{"formula": "calcium magnesium copper antimonide Ca2MgCuSb4", "sg": "P-4m2, no. 115", "xc": "DFT (PBEsol)", "E_form [eV/atom]": -0.6}
{"formula": "cesium ruthenium iridium arsenide CsRuIrAs2", "sg": "Cccm, no. 66", "xc": "r2SCAN meta-GGA", "E_form [eV/atom]": -0.6}
{"formula": "lithium titanium sulfide Li2TiS3", "sg": "Fddd, no. 70", "xc": "r²SCAN+rVV10", "E_form [eV/atom]": -1.6}
{"formula": "lutetium fluoride LuF3", "sg": "Pm-3m, no. 221", "case": "treated as non-magnetic", "xc": "r2SCAN meta-GGA", "E_form [eV/atom]": -4.3, "measured": "LuF3 (orthorhombic, Pnma): formation enthalpy -1701 kJ/mol"}
{"formula": "PbSn(BO3)2", "sg": "R-3, no. 148", "xc": "r2SCAN meta-GGA", "E_form [eV/atom]": -2.1}
{"formula": "sodium titanium osmium oxide Na4Ti3OsO12", "sg": "Pc, no. 7", "xc": "r2SCAN meta-GGA", "E_form [eV/atom]": -2.3}
{"formula": "MgZrPt", "sg": "F-43m", "xc": "DFT (PBEsol)", "E_form [eV/atom]": -0.6}
{"formula": "LiCa2Ga intermetallic", "sg": "Fm-3m, no. 225", "xc": "DFT (PBEsol)", "E_form [eV/atom]": -0.3}
{"formula": "magnesium beryllium arsenide MgBe2As2", "sg": "P-3m1, no. 164", "xc": "HSE06+D3", "E_form [eV/atom]": -0.4}
{"formula": "beta-SnS", "xc": "r²SCAN+rVV10", "E_form [eV/atom]": -0.5, "measured": "SnS (Pnma): formation enthalpy -25 kcal/mol (298 K)"}
{"formula": "calcium nickel hydride Ca2Ni2H3", "sg": "R-3m, no. 166", "xc": "r2SCAN meta-GGA", "E_form [eV/atom]": -0.3}
{"formula": "niobium telluride Nb3Te2", "sg": "I4/mmm, no. 139", "xc": "r²SCAN+rVV10", "E_form [eV/atom]": -0.4}
{"formula": "platinum cadmium germanide Pt4Cd3Ge5", "sg": "P-43m, no. 215", "xc": "DFT (PBEsol)", "E_form [eV/atom]": -0.3}
{"formula": "lithium calcium copper arsenide Li2CaCu2As2", "sg": "R-3m, no. 166", "xc": "r2SCAN meta-GGA", "E_form [eV/atom]": -0.8}
{"formula": "AlSbO3", "sg": "P-31m, no. 162", "xc": "r²SCAN+D4", "E_form [eV/atom]": -2.4}
{"formula": "Hf2GeWN6", "sg": "R3, no. 146", "xc": "r2SCAN meta-GGA", "E_form [eV/atom]": -0.9}
{"formula": "Na9H4F5", "sg": "C2/m, no. 12", "xc": "HSE06+D3", "E_form [eV/atom]": -1.8}
{"formula": "lithium aluminum sulfide Li5AlS4", "sg": "P21/m, no. 11", "xc": "HSE06 hybrid DFT", "E_form [eV/atom]": -1.4}
{"formula": "RbIF2", "sg": "Pnnm", "xc": "r²SCAN+rVV10", "E_form [eV/atom]": -2.0}
{"formula": "Mg(BF4)F", "sg": "Cmc21, no. 36", "xc": "r²SCAN+rVV10", "E_form [eV/atom]": -3.4}
{"formula": "LuYRh2", "sg": "Amm2", "xc": "r2SCAN meta-GGA", "E_form [eV/atom]": -0.8}
{"formula": "potassium iridium oxide KIrO3", "sg": "Pm-3m, no. 221", "xc": "r2SCAN meta-GGA", "E_form [eV/atom]": -1.1}
{"formula": "LiBr3·2H2O", "sg": "P1, no. 1", "xc": "r²SCAN+rVV10", "E_form [eV/atom]": -1.0}
{"formula": "SiO2", "sg": "I4/mcm, no. 140", "xc": "r²SCAN+D3", "E_form [eV/atom]": -2.6, "measured": "SiO2 (α): formation enthalpy -910.86 kJ/mol (298 K)"}